Computed values

Task: estimate the r²SCAN result for monoclinic iron tantalum oxide Fe2Ta4O13 (C2/c).
Answer: cell volume per atom 12 Å³/atom

Task: estimate the r²SCAN result for monoclinic Cu2SiO3(O2) (P2/c).
Answer: formation energy from the elements -1.3 eV per atom

Task: estimate the r²SCAN result for orthorhombic chromium gallium silicide Cr2Ga3Si (Fmmm).
Answer: total magnetic moment per atom 0.0 μ_B/atom

Task: estimate the HSE06+D3 result for tetragonal zinc iron aluminum telluride Zn3Fe2Al4Te12 (I-42m).
Answer: calculated smallest direct gap 1.29 eV, calculated electronic band gap Eg with SOC included 1.14 eV, mass density 5.40 g/cm3 and formation energy with respect to competing phases 75 meV atom⁻¹

Q: What does r²SCAN give for orthorhombic strontium indium ruthenium oxide SrInRuO5 (Fddd)?
A: The formation energy from the elements is -1.9 eV per atom.

Q: What does r2SCANh give for rhombohedral samarium(III) oxide (R-3c)?
A: The mass density is 7.34 g/cm3 and the formation energy with respect to competing phases is 50 meV atom⁻¹.
When Sm2O3 (monoclinic, C2/m) is measured, the density is 7.43 g/cm³.

Task: estimate the r2SCAN+rVV10 result for NaSrCd2GeBi (P3m1).
Answer: mass density 6.49 g/cm3, formation energy with respect to competing phases 31 meV atom⁻¹, E_coh 2.52 eV per atom and D(EF) 0.01 per eV per atom

Task: estimate the r2SCAN+rVV10 result for monoclinic NiP2Se7 (C2/m).
Answer: calculated smallest direct gap 0.36 eV

Task: estimate the r2SCAN+rVV10 result for trigonal gold scandium tin sulfide Au2Sc2SnS4 (P-3m1).
Answer: formation energy from the elements -1.1 eV per atom

Q: What does r2SCAN+rVV10 give for monoclinic bismuth gallium selenide Bi3GaSe6 (C2/m)?
A: The total magnetic moment per atom is 0.0 μ_B/atom.

Q: What does r2SCAN+rVV10 give for monoclinic Hf3P2S3 (C2/m)?
A: The mass density is 7.87 g/cm3, the formation energy with respect to competing phases is 53 meV atom⁻¹, the E_coh is 6.08 eV per atom and the D(EF) is 0.36 per eV per atom.

Task: estimate the r2SCAN+rVV10 result for a (100) slab of monoclinic Mg2(BO3)(OH) (P2_1).
Answer: surface energy γ 0.6 J/m²

Q: What does r2SCAN+rVV10 give for ScMnInBi3 (C2/m)?
A: The total magnetic moment per atom is 0.0 μ_B/atom.

Q: What does r2SCAN+rVV10 give for monoclinic magnesium indium antimonide Mg4In14Sb17 (Cm)?
A: The cell volume per atom is 34 Å³/atom.

Task: estimate the r²SCAN result for orthorhombic lanthanum gallium oxide LaGa3O6 (Pbca).
Answer: mass density 6.03 g/cm3, formation energy with respect to competing phases 32 meV atom⁻¹ and E_coh 5.44 eV per atom

Q: What does r²SCAN give for trigonal zinc molybdenum oxide Zn3MoO6 (P31m)?
A: The cell volume per atom is 13 Å³/atom.